Calculated properties

Task: estimate the scalar-relativistic LDA result for a two-atom system of uncharged Y and Sb in free space (lowest electronic state found, unrestricted calculation) (remark: unlike r2SCAN's).
Answer: net number of unpaired electrons at 0.35 Å 2, net number of unpaired electrons at 0.4 Å 2, net number of unpaired electrons at 0.45 Å 2 and net number of unpaired electrons at 1.6 Å 0.00

Q: What does LAK on r2SCAN geometries give for an O atom (bonded to 3 Ga; 2.74 Å from the defect) at an O vacancy (charge 0; the missing O was bonded to 2 In and 2 Ga; nearest metals Ga at 1.5 Å, In at 1.9 Å, In at 2.3 Å, Ga at 2.5 Å and Ga at 3.4 Å) in amorphous In-Ga oxide (In:Ga = 1:2) (remark: such values missed their lab check; a learned potential made the glass)?
A: The C_Q (e²qQ/h) of ¹⁷O is 4.32 MHz.

Q: What does HSE give for an iron interstitial defect next to substitutional boron in c-Si (net charge +1, S = 2 spin state, roughly Cs-symmetric)?
A: The total spin population on the B atoms is 0.07 electrons, the total spin population on the Fe atoms is 3.14 electrons and the total spin population on the Si atoms is 0.79 electrons.

Task: estimate the ωB97M-V//r2SCAN+rVV10 result for Hf(NEt2)4 adsorbed on hydroxylated monoclinic HfO2(-111), with 2.3 terminal OH and 2.3 bridging OH per nm² (coverage 0.57 per nm², reacted: HfC16H41N4 (with H from the surface, on O)) (remark: not checked against measurements; other products may be lower).
Answer: adsorption energy with surface reaction, referenced to the gas-phase molecule (exothermic negative) -2.49 eV

Task: estimate the r2SCAN+rVV10 result for a Mo atom (bonded to 6 F, and to O of the surface) of intact adsorbed MoF6 on amorphous InGaZnO4 with 6.9 OH groups/nm² (surface concentration Γ = 0.86 nm⁻²) (remark: one small patch, and a learned potential made the glass; the surface is metastable, as it has a lower form; at best metastable, as a reacted form is lower; a bond of the surface opens).
Answer: Mo-F bond length (min) 1.84 Å, longest Mo–F bond length 2.09 Å, distance from adsorbate Mo to the bonded surface O atom 1.75 Å and vertical offset Δz from the highest non-H atom of the pre-adsorption surface 1.0 Å

Task: estimate the ωB97M(2)//PBE0-D3(BJ) result for the gas-phase reaction MoCl4(OiPr) → MoCl3(OiPr) + Cl.
Answer: BDE at 298 K 244.7 kJ/mol

Q: What does ωB97M-V//r2SCAN+rVV10 give for atomic H adsorbed on hydroxylated α-Al2O3(0001), with 15.3 bridging OH per nm² (coverage 0.73 per nm²) (remark: not checked against measurements)?
A: The binding energy to the surface (negative if bound) is 0.03 eV and the adsorption energy using one-half the total energy of free H2 as the zero is 2.38 eV.

Q: What does RPBE ΔSCF on r2SCAN+rVV10 geometries give for a surface Ru atom (bonded to O and 9 Ru, and to C and Co of the adsorbate; 1.1 Å below the adsorbate-free surface's top heavy atom; one of 2 alike) beside intact adsorbed CoCp(CO)2 on (2×2)-O/Ru(0001) (0.25 ML, hcp hollow) (surface concentration Γ = 0.99 nm⁻²) (remark: its lab check passed, but had no case like this)?
A: The Ru 3d5/2 BE (vs. EF, one-point calibration to experiment) is 280.15 eV and the XPS chemical shift of Ru 3d5/2 from the substrate component is 0.16 eV.

Q: What does optB88-vdW//rev-vdW-DF2 give for the surface reaction CH2N_ads → HCN_ads + H_ads on single-crystal Ir(111) (remark: not checked against measurements)?
A: The reaction energy with each species adsorbed separately is 0.30 eV.

Task: estimate the rev-vdW-DF2 result for an adlayer of (CH3)3CN on Mo(321) (1.67 nm² cell) (remark: not checked against measurements).
Answer: integral formation energy per adsorbate at 4.2 nm⁻² coverage, vs. CH4(g), NH3(g) and H2(g) 1.25 eV

Task: estimate the r2SCAN+rVV10 result for coherently strained Ti on Ir(111).
Answer: pseudomorphic strain of the layer relative to its own hexagonal close-packed (0001) plane (positive when stretched) -7.4 %

Task: estimate the r2SCAN + harmonic transition-state theory result for a vacant O site near the interface of the HfO2/SiO2 stack on the (001) face of Si (0.1 Å into the amorphous HfO2 from interface 2, the first interface of SiO2 with HfO2, total charge +1, reaction: H in the O vacancy → the vacancy + H on a nearby anion) (remark: one path at one site in one model; only H's modes are counted, with one too many at the saddle; no tunnelling; not checked against measurements).
Answer: forward H/D kinetic isotope effect at 125 °C 1.1 and forward H/D kinetic isotope effect at 400 °C 1.1

Q: What does RPBE give for substitutional gold in bcc Fe (remark: this method missed its lab check)?
A: The defect relaxation volume is 13.0 Å^3, the rate of change of formation energy with (110) in-plane biaxial tensile strain is -159 meV/% and the formation energy change per unit tensile strain under [100] uniaxial stress is -43 meV/%.

Task: estimate the HSE06 on r2SCAN geometries result for an O atom (neighbours Ga at 1.90 Å (which has 4 O), Zn at 1.95 Å (3 O), Zn at 2.03 Å (4 O), Zn at 2.14 Å (4 O); 3.86 Å from the defect) at an O vacancy holding one H (charge 0; as H on metal; the missing O was bonded to 2 Ga and 1 Zn; nearest metals Ga at 1.6 Å, Ga at 1.9 Å, Zn at 2.5 Å, Zn at 3.0 Å and Zn at 3.3 Å) in a-GaZnO (Ga:Zn = 1:1) (remark: not checked against measurements; a learned potential made the glass; this form is never the stable one in HSE06).
Answer: ¹⁷O isotropic hfcc -26.0 MHz, smallest-magnitude ¹⁷O A-tensor principal component -17.9 MHz, intermediate-magnitude principal value of the ¹⁷O hyperfine tensor -18.0 MHz and principal ¹⁷O hyperfine coupling constant of largest magnitude -42.1 MHz

Q: What does ωB97M-V//ωB97X-D3(BJ) give for the gas-phase dissociation SnH2(PMe3)⁻ (in loosely held pieces) → SnH2⁻ + PMe3 (remark: not checked against measurements)?
A: The dissociation energy D_0 is 0.28 eV.

Q: What does spin-polarized r2SCAN+rVV10 on geometries relaxed without spin give for a short-circuited TaC(111)/HfO2(001)/TaC(111) capacitor with a polar Pca2_1 film and Ta-terminated electrodes (abrupt monodomain MFM stack, ferroelectric of 8 cation layers, rs-TaC strained to its lattice, P with respect to cubic fluorite) (remark: the same calculation in r2SCAN+rVV10 missed its lab check; includes any change in the interface's bonding)?
A: The change in electron Schottky barrier height on polarization reversal (P away from minus toward the electrode) is -0.64 eV.

Q: What does scalar-relativistic PBE0 give for a two-atom system of uncharged C and Br in free space (lowest electronic state found, relative to the separated-atom limit) (remark: not checked against measurements)?
A: The interaction energy ΔE_int at 0.9 Å is 63.08 eV, the interaction energy ΔE_int at 1 Å is 36.89 eV, the interaction energy ΔE_int at 1.1 Å is 20.34 eV, the interaction energy ΔE_int at 1.2 Å is 10.11 eV, the interaction energy ΔE_int at 1.3 Å is 3.899 eV and the interaction energy ΔE_int at 1.4 Å is 0.215 eV.

Task: estimate the PBEsol ΔSCF on HSE06 geometries result for a Si atom (bonded to 2 O at 1.65 to 1.67 Å, 1 N at 1.77 Å and 1 Si at 2.32 Å; 1.5 Å from the defect's centre; 2.4 Å into the amorphous SiO2 from the interface at the Si face (0001) of 4H-SiC) at an O vacancy (charge 0; 3.0 Å into the amorphous SiO2 from the interface at the Si face (0001) of 4H-SiC) in a stack of nitrided 4H-SiC/SiO2 stack with (0001) and (000-1) interfaces (remark: atoms' shifts narrowly missed their lab check; one small model of the interface; the frozen core made Si's shifts 12% too large in test molecules).
Answer: Si 2p BE shift vs. the same atom without the defect -0.89 eV, Si 2p ΔBE, initial-state part (with defect minus without, same atom) -0.53 eV and contribution of final-state screening to the silicon 2p XPS shift compared with the same atom without the defect -0.36 eV

Task: estimate the transition-state theory on rev-vdW-DF2//r2SCAN+rVV10 result for the reaction O-H* + MoO2Cl2 → O-MoO2Cl* + HCl at a full inhibitor layer of butanethiol (bound by BuSH + OH* → C4H9S* + H2O; 3.1 per nm²), less one molecule per cell, on amorphous Ta2O5 with 4.7 OH/nm² (surface cell area 1.27 nm², p = 10 Pa) (remark: not checked against measurements; an unconfirmed saddle; one patch of a glass that a learned potential made; the separated products may be too high; the slab has a lower form; with estimated vibrations).
Answer: base-10 logarithm of the per-site net rate in s⁻¹ at 250 °C, assuming no competing reactions 1.9, base-10 logarithm of the per-site net rate in s⁻¹ at 400 °C, assuming no competing reactions 1.3 and base-10 logarithm of the per-site net rate in s⁻¹ at 550 °C, assuming no competing reactions 1.1

Task: estimate the RPBE//rev-vdW-DF2 result for AlHCl(ads) → AlH(ads) + Cl(ads) on Al-terminated γ-TiAl(110) (remark: this method puts whole depositions too far uphill).
Answer: reaction energy with each species adsorbed separately 0.27 eV

Q: What does r2SCAN with HSE06 band edges give for indium on the scandium site in Al7ScN8 (Cm, monoclinic) (alloy with an ordered atomic arrangement)?
A: The only thermodynamically stable charge state is 0.00 e.

Q: What does scalar-relativistic r2SCAN give for an isolated pair of neutral Sc and Sb atoms (lowest electronic state found, positive if the Sb end is positive)?
A: The electric dipole moment μ(r = 0.25 Å) is 0.51 D, the electric dipole moment μ(r = 0.3 Å) is 2.20 D, the electric dipole moment μ(r = 0.35 Å) is 1.34 D, the electric dipole moment μ(r = 0.4 Å) is -3.01 D, the electric dipole moment μ(r = 0.45 Å) is -3.52 D and the electric dipole moment μ(r = 0.5 Å) is -5.11 D.

Task: estimate the r2SCAN+rVV10 result for Ru6 adsorbed on clean wurtzite ZnO(10-10) (lowest-energy structure found, unreacted with the surface) (remark: this method missed its lab check).
Answer: E_form per atom (vs. bulk metal) 2.28 eV, mean adsorption energy per atom relative to free atoms (positive = exothermic) 4.39 eV and dissociation energy into adsorbed 3-atom and 3-atom clusters 3.38 eV

Task: estimate the r²SCAN result for tungsten vacancy diffusion in W (Pm-3n, cubic) (diffusion of a constituent element).
Answer: relaxation volume Ω_rel of the lowest-energy state -6.5 Å^3 and defect relaxation volume in the saddle-point configuration -5.9 Å^3